When TiC3O8 (Cmmm) is calculated with PBE (remark: doubtful: it includes the strain energy of another functional's geometry), the formation energy from the elements is -0.15 eV per atom.